Formula; Symmetry; Method; Result; measured
SrHBr; P4/nmm; r²SCAN+rVV10; "density 4.37 g/cm³; energy above competing phases -53 meV/atom; cohesive energy 3.55 eV/atom"; density = 4.24 g/cm³ (PbFCl type)
TlAgHgTe2; Pnma, orthorhombic; DFT-r2SCAN; "density 8.26 g/cm³; energy above competing phases 14 meV/atom; cohesive energy 2.21 eV/atom"; -
LuTcB4; P6/mmm, hexagonal; DFT-r2SCAN; "density 9.05 g/cm³; energy above competing phases 227 meV/atom; cohesive energy 6.34 eV/atom; states at Fermi level 0.37 per eV per atom"; -
CuFeS2; I-42d, tetragonal; DFT-r2SCAN; "density 4.23 g/cm³; energy above competing phases -82 meV/atom; cohesive energy 4.16 eV/atom"; density = 4.2 g/cm³ (chalcopyrite, approximate)
Ba2PdH4; I4/mmm, tetragonal; DFT-r2SCAN; "density 5.12 g/cm³; energy above competing phases 12 meV/atom; cohesive energy 3.12 eV/atom"; -
MnSbO4; I4_1md, tetragonal; r²SCAN+rVV10; "density 6.11 g/cm³; states at Fermi level 0.125 per eV per atom"; -
Cs2CrSnCl6; I4/mmm, tetragonal; r²SCAN+rVV10; "density 3.71 g/cm³; energy above competing phases 52 meV/atom; cohesive energy 3.45 eV/atom"; -
ThP2; Pnma, orthorhombic; DFT-r2SCAN; "density 7.39 g/cm³; energy above competing phases 29 meV/atom; cohesive energy 5.48 eV/atom; states at Fermi level 0.11 per eV per atom"; -